Calculated properties

Crystal & Space group & Method & Remark & Electronic contribution to the Pockels coefficient r$_{51}$ [pm/V] & Electronic contribution to the Pockels coefficient r$_{33}$ [pm/V] & Electronic contribution to the Pockels coefficient r$_{13}$ [pm/V] & Electronic contribution to the Pockels coefficient r$_{23}$ [pm/V] & Electronic contribution to the Pockels coefficient r$_{42}$ [pm/V] \\
\hline
InAsS$_3$ & Cmc2$_1$, No. 36 & r2SCAN and r2SCAN+rVV10 & signs depend on the cell's orientation & -1.54 & 1.21 & -1.21 & 0.24 & 0.17 \\